- hexagonal InN: rVV10 bulk modulus 118 GPa [lab value: bulk modulus = 140 GPa (wurtzite, X-ray)]